Calculated properties

With r²SCAN, we obtain for HfPdGe (space group No. 11) a single-crystal elastic constant C44 of 92.1 GPa, a single-crystal elastic constant C55 of 85.7 GPa, a single-crystal elastic constant C66 of 94.9 GPa, a single-crystal elastic constant C15 of -2.9 GPa, a single-crystal elastic constant C25 of -2.2 GPa and a single-crystal elastic constant C35 of 3.1 GPa. Calculations on Y$_{6}$CN$_{2}$S$_{3}$ (space group No. 12) with r²SCAN yield a single-crystal elastic constant C46 of 16.8 GPa. With r²SCAN, we obtain for Sr$_{2}$NiIrGa$_{4}$ (space group No. 38) a single-crystal elastic constant C11 of 118 GPa, a single-crystal elastic constant C12 of 69.4 GPa, a single-crystal elastic constant C13 of 35.9 GPa, a single-crystal elastic constant C22 of 141 GPa, a single-crystal elastic constant C23 of 28.8 GPa and a single-crystal elastic constant C33 of 89.9 GPa. With r²SCAN+rVV10, we obtain for Sr6TeSe3S2 (space group C2/m) a single-crystal elastic constant C11 of 104 GPa, a single-crystal elastic constant C12 of 16.3 GPa, a single-crystal elastic constant C13 of 18.6 GPa, a single-crystal elastic constant C22 of 85.2 GPa, a single-crystal elastic constant C23 of 38.0 GPa and a single-crystal elastic constant C33 of 82.5 GPa. Calculations on La$_{4}$As$_{2}$N$_{2}$Se (space group No. 12) with r²SCAN+rVV10 yield a single-crystal elastic constant C46 of -4.1 GPa. Calculations on Y$_{2}$RhIrGa (space group No. 44) with r²SCAN yield a single-crystal elastic constant C44 of 16.8 GPa, a single-crystal elastic constant C55 of 57.7 GPa and a single-crystal elastic constant C66 of 32.1 GPa. Calculations on Na3BS3 (space group C2/c) with r²SCAN yield a single-crystal elastic constant C44 of 11.8 GPa, a single-crystal elastic constant C55 of 16.6 GPa, a single-crystal elastic constant C66 of 17.1 GPa, a single-crystal elastic constant C15 of 6.4 GPa, a single-crystal elastic constant C25 of -0.1 GPa and a single-crystal elastic constant C35 of 2.6 GPa. Calculations on CaV4O10 (space group Pmm2) with r²SCAN+U yield a single-crystal elastic constant C44 of 20.8 GPa, a single-crystal elastic constant C55 of 31.7 GPa and a single-crystal elastic constant C66 of 63.6 GPa. With r²SCAN, we obtain for InTiIrO$_{6}$ (space group No. 102) a single-crystal elastic constant C11 of 270 GPa, a single-crystal elastic constant C12 of 200 GPa, a single-crystal elastic constant C13 of 173 GPa, a single-crystal elastic constant C33 of 413 GPa, a single-crystal elastic constant C44 of 95.2 GPa and a single-crystal elastic constant C66 of 185 GPa. Calculations on PdSi$_{3}$P$_{4}$ (space group No. 121) with r²SCAN yield a single-crystal elastic constant C11 of 162 GPa, a single-crystal elastic constant C12 of 81.3 GPa, a single-crystal elastic constant C13 of 83.7 GPa, a single-crystal elastic constant C33 of 169 GPa, a single-crystal elastic constant C44 of 72.8 GPa and a single-crystal elastic constant C66 of 71.5 GPa. Calculations on La5Mg8Sn8 (space group C2/m) with r²SCAN yield a single-crystal elastic constant C44 of 43.9 GPa, a single-crystal elastic constant C55 of 33.1 GPa, a single-crystal elastic constant C66 of 35.1 GPa, a single-crystal elastic constant C15 of -11.4 GPa, a single-crystal elastic constant C25 of 6.4 GPa and a single-crystal elastic constant C35 of -1.2 GPa. Calculations on MgCrF$_{6}$ (space group No. 148) with r²SCAN+U yield a single-crystal elastic constant C15 of -5.2 GPa. Calculations on sigma-Ni$_{2}$P$_{2}$O$_{7}$ (space group No. 14) with r²SCAN+U yield a single-crystal elastic constant C44 of 79.6 GPa, a single-crystal elastic constant C55 of 96.6 GPa, a single-crystal elastic constant C66 of 94.5 GPa, a single-crystal elastic constant C15 of 6.3 GPa, a single-crystal elastic constant C25 of 1.3 GPa and a single-crystal elastic constant C35 of 22.3 GPa. Calculations on Cu$_{2}$Cr$_{3}$HfS$_{8}$ (space group No. 53) with r²SCAN yield a single-crystal elastic constant C44 of 42.4 GPa, a single-crystal elastic constant C55 of 44.0 GPa and a single-crystal elastic constant C66 of 35.6 GPa. Calculations on LiSrRhF$_{6}$ (space group No. 149) with r²SCAN yield a single-crystal elastic constant C11 of 87.2 GPa, a single-crystal elastic constant C12 of 45.5 GPa, a single-crystal elastic constant C13 of 51.8 GPa, a single-crystal elastic constant C33 of 89.1 GPa, a single-crystal elastic constant C44 of 38.1 GPa and a single-crystal elastic constant C15 of 13.3 GPa. Calculations on Y$_{3}$S$_{2}$ (space group No. 166) with r²SCAN yield a single-crystal elastic constant C11 of 141 GPa, a single-crystal elastic constant C12 of 32.2 GPa, a single-crystal elastic constant C13 of 52.6 GPa, a single-crystal elastic constant C33 of 134 GPa, a single-crystal elastic constant C44 of 48.0 GPa and a single-crystal elastic constant C14 of -19.6 GPa.